Calculated properties

compound, system, functional, remark, "Δ(V_vac,top − V_vac,bottom) [mV]", 2D ferroelectric polarization (half the magnitude of the out-of-plane dipole change per area on switching) [pC/m]
parallel bilayer of boron phosphide sliding from Ab Bc to Ab Ca stacking, "stacking sequence read from the bottom up, capital letters denote anions", HSE06-D3(BJ) on r2SCAN+rVV10 geometries, not checked against measurements, -302.1, 1.338